Ta2NbSi6 (No. 21), biaxially strained by +1% in the (001) plane by r²SCAN → longest distance from Si to its first shell of neighbours 2.873 Å, strain normal to the (001) plane -0.333 %
Ti3NiSi4 (Pmc21), +1% biaxial strain in the (001) plane by GGA-PBE → longest distance from Si to its first shell of neighbours 2.781 Å, strain normal to the (001) plane -1.167 %
HfTiIr2Si4 (No. 6), biaxially strained by -2% in the (001) plane by GGA-PBEsol → longest distance from Si to its first shell of neighbours 2.780 Å, strain normal to the (001) plane 2.462 %
moganite (SiO2), +1% uniaxial strain parallel to [001] by r²SCAN → longest distance from Si to its first shell of neighbours 1.622 Å, mean transverse strain -0.071 %